Simulation summary

substitutional nitrogen impurity (N_O) in amorphous In-Ga-Zn-O of composition In:Ga:Zn = 1:1:4, charge +1, as N bonded to an O, with O bonded to Zn at 1.96 Å, Zn at 1.96 Å, In at 2.55 Å, and N bonded to Zn at 1.97 Å, Zn at 2.01 Å, In at 2.15 Å by DFT-r2SCAN (remark: a learned potential made the glass) → O-N bond length 1.568 Å, highest harmonic wavenumber of the defect's atoms, with the host held 711 cm-1, Bader charge of that O -0.92 e, Bader charge of that N -0.88 e
crystalline InGaZnO4 (R3m) at a substitutional Zr doping level of 1.4×10²¹/cm³ (Zn-site fraction 11.1%), ordered uncharged dopants in a crystal with separate gallium and zinc layers, r2SCAN-optimized lattice of the undoped material, spin-orbit effects ignored by DFT-r2SCAN (remark: the same calculation in HSE06 missed its lab check) → rise of the absorption edge (undoped host with as many electrons in rigid bands) 1.882 eV, optical effective mass (undoped host with as many electrons in rigid bands) 0.639 m_e, unscreened plasma energy (undoped host with as many electrons in rigid bands) 2.42 eV
wurtzite GaN doped with 8.33% Sc on the cation sites, σ = 0, single SQS configuration, Ga44Sc4N48 by DFT-r2SCAN (remark: the same calculation in r2SCAN+rVV10 missed its lab check) → optical permittivity perpendicular to c 5.48, optical permittivity along c 5.64
B4 zinc monoxide, H interstitial next to an O monovacancy, μ_tot(q = +3) = 0 μB, μ_tot(q = +2) = 1 μB, q = +3 in a metastable atomic configuration by DFT-r2SCAN (remark: one charge is never the lowest (negative U); the pair isn't bound at some charges; such values missed their lab check) → relaxation energy (charge +3, from the geometry of charge +2) 1.06 eV
oxidative attack of Br2 on the Al–Sb bond of the Al(OH)2(H2O)–SbH2 cluster model of AlSb in water, 3 extra explicit waters, c(etchant) = 1 mol/L, oxidation in one step by B3LYP-D4/C-PCM (remark: this method missed its lab check; the metal has fewer neighbors than in many solids, so may react far more easily than its film; the metal may hold too few waters; ωB97M-V's barriers on metals are below measured ones) → Gibbs energy rise at 25 °C (between the two points that set ωB97M-V's barrier) 37.7 kJ/mol
gas-phase ion-pair formation e⁻ + SiEt3Cl → SiEt3⁺ + Cl⁻ + e⁻ by ωB97M-V//ωB97X-D3(BJ) (remark: not checked against measurements) → thermochemical threshold energy at 0 K 7.45 eV
2H-molybdenum(IV) selenide [P63/mmc, #194], Ru interstitial by DD-RSH-CAM (remark: a lower state may be missing; this method missed its lab check) → highest stable charge 2 e
atomic F adsorbed on α-cristobalite SiO2(101) with 2.4 OSiMe3 and 2.4 OH per nm², surface concentration 0.61E14 cm-2 by ωB97M-V//r²SCAN+rVV10 (remark: not checked against measurements; distant slab atoms move, so it may depend on the cell's size; one of several forms of this termination; at best metastable, as a reacted form is lower in r2SCAN+rVV10) → adsorption energy (negative if bound) -0.69 eV, adsorption energy (against half a free F2 molecule) 0.12 eV
methylated silica glass (SiCOH) with three Si atoms for every two methyl groups (simulation cell Si27C18O45H54), reaction Si-CH3 + HF → Si-F + CH4 of one molecule with one Si-CH3 bond, one bond chosen as representative, 1.83 Å long, coordination 3 O + 1 C at the attacked Si and 3 H + 1 Si at the leaving C, angles to the bond at that C 108°, 111°, 113° by PBE0-D3(BJ) on r²SCAN+rVV10 geometries (remark: the same calculation in r2SCAN+rVV10 missed its lab check on reaction energies; the glass is a bond-switching model) → reaction energy (from the free gas and the empty glass, with the by-product removed to the gas, negative if favourable) -1.45 eV
isolated system of one neutral nickel atom and one neutral silver atom, b = 0 trajectory on the lowest electronic state found, as a function of relative translational energy by scalar-relativistic MP2 (remark: not checked against measurements) → distance of closest approach (at 1 eV) 1.835 Å, distance of closest approach (at 3 eV) 1.733 Å, distance of closest approach (at 10 eV) 1.548 Å, distance of closest approach (at 100 eV) 1.068 Å
the gas-phase dissociative electron attachment e⁻ + CrOF4 → CrF4 + O⁻ by B2GP-PLYP-D3(BJ)//ωB97X-D3(BJ) (remark: not checked against measurements; the double hybrid and the other functionals disagree) → thermochemical threshold energy at 0 K 1.90 eV
the reaction IrCp(CO)2(g) + 5 HCOOH(g) → Ir(s) + 12 CO(g) + 15/2 H2(g) by r²SCAN+rVV10//rev-vdW-DF2 (remark: this method missed its lab check, putting depositions too far uphill) → electronic reaction energy 13.96 eV, reaction free energy with each gas at 1 bar (200 °C) 2.90 eV, reaction free energy with each gas at 1 bar (300 °C) 1.03 eV, reaction free energy with each gas at 1 bar (400 °C) -0.85 eV